Simulation summary

reaction Cu(hfac)2* + H* → Cu(hfac)* + Hhfac* on Al/Cu-terminated θ-CuAl2(101), Hhfac: hexafluoroacetylacetone (enol), hfac: hexafluoroacetylacetonate / optB88-vdW//rev-vdW-DF2 (remark: this method puts whole depositions too far uphill; a bond is so stretched that an adsorbate may be little more than its pieces) / reaction energy with each species adsorbed separately -0.80 eV